Computed values

Crystal  Symmetry  System  Theory  Remark  Result
monoclinic ZrO2  P21/c  F on O's site next to F on O's site, charge +1, spin 1/2, on the O site with 3 Zr at a mean 2.09 Å and the O site with 3 Zr at a mean 2.09 Å, about C1 symmetry, nucleus: Zr with 5 O at 2.11 to 2.20 Å and 2 F at 2.21 Å, with the most spin  HSE  hardly checked against measurements for such a metal; much of the isotropic part may be the PAW potential's error; the isotropic part is numerically unsure by about 3 MHz; the orbital term is left out, and may be large; the isotropic part lacks core polarization  ⁹¹Zr hyperfine interaction tensor eigenvalue closest to zero 57.8 MHz; intermediate-magnitude principal value of the ⁹¹Zr hyperfine tensor 91.5 MHz; ⁹¹Zr hyperfine interaction tensor eigenvalue of greatest magnitude 111 MHz
reaction Rh(acac)(CO)₂* → Rh(CO)₂* + acac* on Rh(211) precovered with 7.3 CO per nm²  -  1.78 nm² cell, acac: acetylacetonate  harmonic transition-state theory on optB88-vdW//rev-vdW-DF2  the same calculation in rev-vdW-DF2 missed its lab check on clean surfaces' barriers; may be too fast, as any rise to the separated fragments isn't counted  log10(kf/s⁻¹) at 200 °C 6.1; log10(kf/s⁻¹) at 300 °C 7.3; log10(kf/s⁻¹) at 400 °C 8.2; log10 of the reactive uptake coefficient at 300 °C, excluding site blocking by the layer 0.0
transition state of the gas-phase abstraction Ir(EtCp)(CO)2 + O → Ir(cyclo[C(CH2CH2)CHCHCHCH])(CO)2 + OH  -  triplet path  ωB97X-D3(BJ)  -  length of the breaking C–H bond 1.34 Å; bond order (Mayer) of the C–H bond undergoing cleavage 0.51; bond-forming O···H distance 1.16 Å; Mayer bond order of the forming O-H bond 0.55
rhodium silicide  Pnma  C trapped at a vacancy of Rh, C next to 4 Si and 1 Rh, host Si displaced off the lattice sites, including the vacancy's formation, C taken from diamond, removed Rh referred to the pure element  r²SCAN  not checked against measurements  heat of solution without zero-point correction 4.43 eV